formula & space group & system & lab value & theory & computed energy gap [eV] \\
\hline
rhombohedral Sb(11-20) surface & R-3m & film thickness 13.0 Å & bulk Sb (amorphous): band gap = 0.1 eV & PBEsol & 0.00 \\
AlInGa2O6 & R3 & - & - & HSE06@PBE & 3.95 \\